Simulation summary

A C atom (bonded to 2 H, C and Zn) of intact adsorbed ZnEt2 on adsorbate-free Mo (110) facet (adsorbate coverage of 0.89 per nm²) was studied in r²SCAN on r²SCAN+rVV10 geometries (remark: at best metastable, as a reacted form is lower), where its Bader charge on C in the ground state equals -0.28 e, its C Bader charge (core-hole state, incl. hole charge) equals -1.16 e and its number of electrons gained by the adsorbate on core-hole formation from Bader analysis, which overestimates the charge transfer equals 0.61.

Within LDA, polar orthorhombic (Pca21) ZrO2 with Al on 6.25% of the cation sites and compensating vacancies on 1.56% of the O sites ((001) layer strained biaxially by -2%, random alloy modelled by a single Zr30Al2O63 SQS, no domain walls, long axis as 1 and polarization direction as 3, fluorite taken as the nonpolar reference) (remark: not checked against measurements; functionals disagree widely) is found to have an effective piezoelectric coefficient d33,f of a clamped film along the film normal of -1.80 pm/V.

The (H(i)–C(O)) defect complex in Hf1 O4 Zr1 (space group Pc) (polar orthorhombic phase, Hf and Zr in alternate (001) planes, charge -3, on the O site with 2 Hf at 2.13 to 2.25 Å and 2 Zr at 2.13 to 2.26 Å, atom: Hf with 1 H at 2.03 Å, 1 C at 2.10 Å and 6 O at 2.11 to 2.50 Å, 2.0 Å from the defect) was studied in r²SCAN ΔSCF (remark: such values missed their lab check, which had only other elements; the frozen core may make Hf's shifts 10 to 20% too large), where its Hf 4f core-level shift relative to the perfect crystal equals -1.47 eV, its initial-state Hf 4f binding-energy shift with respect to the pristine crystal equals -1.04 eV and its core-hole screening component of the hafnium 4f XPS chemical shift vs. the defect-free crystal equals -0.43 eV.

Within PBE0-D3(BJ), the gas-phase reaction SiH3CH3 → SiHCH3 + H2 (remark: the same calculation in ωB97M-V missed its lab check on main-group barriers; the saddle lies below the separated products) is found to have an activation enthalpy at 298 K (one step) of 242.5 kJ/mol and a single-step activation entropy at 298 K and 1 bar of 17 J/(mol K).

Within HSE06, Al on Si's site next to a vacancy of O in α-quartz SiO2 (space group P3221) (charge 0, spin 1/2, about C1 symmetry, nucleus: O with 2 Si at 1.60 to 1.62 Å, 1.6 Å from the atom with the most spin, the lower in isotropic coupling's size of 2 such) (remark: this charge is never the stable one) is found to have an isotropic ¹⁷O hyperfine constant A_iso of -37.6 MHz, a uniaxial hyperfine constant b of the oxygen-17 nucleus (A∥ = a + 2b) of -12.0 MHz, a ¹⁷O quadrupole coupling constant of -5.36 MHz, a ηQ of 0.42, a net unpaired spin inside the atomic Voronoi polyhedron of 0.070 electrons and an atomic s spin population ρs (PAW sphere) of 0.005 electrons.

the gas-phase reaction BiEt3 → BiHEt2 + C2H4 was studied in transition-state theory on ωB97M(2)//PBE0-D3(BJ) (remark: not checked against measurements), where its log10(k∞/s⁻¹) at 200 °C equals -12.7, its log10(k∞/s⁻¹) at 300 °C equals -8.0 and its log10(k∞/s⁻¹) at 400 °C equals -4.7.

Within PBEsol + defect scattering theory, off-center P on Sc's site in Al3Sc (space group Pm-3m) (remark: not checked against measurements) is found to have a residual resistivity per atomic percent in the dilute limit of 15.7 μΩ cm per at.%.

the gas-phase dissociative ionization e⁻ + AlH(NMe2) → AlH⁺ + NMe2 + 2 e⁻ was studied in r²SCAN-D4//ωB97X-D3(BJ) (remark: not checked against measurements), where its Eth (thermochemical, 0 K) equals 10.63 eV.

Within r²SCAN + T-matrix and Boltzmann transport, Sb on Ga's site in zinc-blende GaAs (space group F-43m) (charge +2, no free-carrier scattering, 1e20 defects/cm³) (remark: this method missed its lab check on dopants that give free carriers; the defect's scattering is probably a little low; the change in the bonds probably reaches beyond the atoms calculated) is found to have a lattice thermal conductivity at 300 K with defect scattering from force-constant changes only of 36.5 W/m·K.

Within ωB97M-V//r²SCAN+rVV10, the ligand transfer F* + GeCl4 → Cl* + GeFCl3, which hands Cl to a top Ga atom (originally bonded to 3 F and 2 O) on surface-fluorinated β-Ga2O3(010), 11.6 F nm⁻² (cell area 1.37 nm²) (remark: not checked against measurements; the surface is metastable, as it has a lower form) is found to have a binding energy of the reactant on the surface before reaction (negative if bound) of -0.81 eV and an E(adsorbed products) − E(separated reactants) of -0.60 eV.

An In atom (with a share of the trapped electrons; neighbours O at 2.16, 2.18, 2.19, 2.23 and 2.65 Å; nearest metal In at 2.83 Å; 5.0 Å from the defect) at interstitial H (charge -1; as a hydroxyl; nearest metals Zn at 2.3 Å, In at 2.6 Å, In at 2.7 Å, In at 3.0 Å and In at 3.0 Å) in amorphous In-Ga-Zn oxide (In:Ga:Zn = 2:1:1) was studied in HSE06 ΔSCF on r²SCAN geometries (remark: not checked against measurements; a learned potential made the glass; it may ionize in a larger cell; metals trap two of the electrons, and in HSE06 such forms are almost never as stable as charge +1; without the cell's charged background, about 0.2 eV higher per unit of positive charge), where its ΔEB(In 3d) with respect to the pristine-film In average equals -0.87 eV.

Cl transfer from adsorbed SiCl3OC(CH3)(CHC(CH3)(O)) to the Si-terminated (011) surface of MnP-type RhSi (lattice constants b < a < c) to form SiCl2OC(CH3)(CHC(CH3)(O))* and Cl* was studied in rev-vdW-DF2, where its Si-Cl bond length in the transition state (breaking bond) equals 2.27 Å, its rigid-slab imaginary frequency at the first-order saddle point, given as a positive number equals 104 cm^-1, its net Bader charge of the adsorbate at the transition state equals -1.63 e and its E_ZPE(TS) − E_ZPE(IS) equals -0.02 eV.